Simulation summary

Sc-Be-Al compound ScBeAl (No. 189), spin-unpolarized | r2SCAN | bulk modulus: 87 GPa